First-principles data

BEEF-vdW run on Fe3Cu (P63/mmc) finished: computed energy gap = 0.00 eV
DD-r²SCANH run on orthorhombic CrFCl2 (Immm), biaxially strained by +2% in the (001) plane finished: computed energy gap = 4.09 eV
evGW@r²SCAN run on orthorhombic Zr2N2O (Cmc21), with the lattice vectors of Ti2N2O finished: computed energy gap = 1.82 eV
HSE06 run on tetragonal SrLuFe2O5 (P4/mmm) finished: computed energy gap = 0.00 eV
PBEsol run on tetragonal HfZrIr2Co2Pb2 (P-4m2) finished: computed energy gap = 0.00 eV
LDA run on ZrI2 (P-3m1) finished: computed energy gap = 0.00 eV; vs experimental value: ZrI2 (α (β-MoTe2 type), P21/m): band gap 0.1 eV (approximate, electrical)
PBEsol run on orthorhombic Nb4MnRu (Amm2) finished: computed energy gap = 0.00 eV
HSE06 run on orthorhombic SrAuIn (Pnma), biaxially strained by +0.75% in the (001) plane finished: computed energy gap = 0.00 eV
HSE06 run on tetragonal Sc8Si (I4/mmm) finished: computed energy gap = 0.00 eV
HSEsol run on Sc6SnGeSe4 (C2/m), on the lattice of Sc6SnGeS4 finished: computed energy gap = 0.00 eV
TASK run on MnPd3Zn4 (P4/mmm), +2% biaxial strain in the (001) plane finished: computed energy gap = 0.00 eV
LDA run on rhombohedral Pd2Te3 (R-3m) finished: computed energy gap = 0.00 eV
r2SCAN run on hexagonal Nb3GeO6 (P6322), ε_biax = +1.6% in the (0001) plane, all other strains zero finished: computed energy gap = 0.00 eV
PBEsol run on tetragonal CsRbK2Sr4Bi4 (I4mm) finished: computed energy gap = 0.62 eV
rVV10 run on monoclinic ScTaS4 (P2/m) (remark: doubtful: the gap is so narrow that the bands may be crossed or inverted) finished: computed energy gap = 0.05 eV
HSE06 run on tetragonal Ti4IrAu (P4/mmm) finished: computed energy gap = 0.00 eV